Simulation summary

## amorphous HfO$_{2}$ with 6.7×10¹⁴ OH/cm², reaction [C2F3O2]* + HfCp(NMe2)3 → NMe2* + [C2F3O2]Hf(C5H5)(NMe2)2* (HfCp(NMe2)3 = (cyclopentadienyl)tris(dimethylamido)hafnium) at a full inhibitor layer of CF3COOH (bound by CF3COOH + OH* → C2O2F3* + H2O; 4.2 per nm²), less one molecule per cell,, supercell area of 1.19 nm²
r²SCAN+rVV10 results
remark: not checked against measurements; one patch of a glass that a learned potential made
final-state energy with products adsorbed, relative to reactants at infinite separation: -0.45 eV

## reaction cyclo[CCHCHCHCHCH]* → CHCHCHCHCHC* on Si-terminated C49-TiSi2(021) (axes a < c < b)
r²SCAN+rVV10//rev-vdW-DF2 results
remark: not checked against measurements
energy of reaction with all species adsorbed separately: 0.25 eV